V$_3$SiB$_6$O$_{12}$NI (space group No. 120) by r2SCAN+U (remark: the magnetic order is undecided) → net magnetization 0.00 μ_B/atom
CaDy$_2$Ta$_2$WN$_6$ (space group No. 63), temperature: 300 by Boltzmann equation in r2SCAN → avg. lattice thermal conductivity (LTC) at 300 K with the r2SCAN meta-GGA 26.9 W/(m·K), 300 K lattice thermal conductivity (LTC) in the lowest-κ direction from r2SCAN Boltzmann transport calculations 22.67 W/(m·K), lattice thermal conductivity anisotropy ratio κ$_{max}$/κ$_{min}$ at 300 K (BTE, r2SCAN) 1.31, average frequency-normalised phonon linewidth at 300 K (Boltzmann transport, r2SCAN) 0.39 %, ratio of coherence conductivity κ$_c$ to total lattice thermal conductivity κ$_L$ at 300 K (BTE with the r2SCAN functional) 0.68 %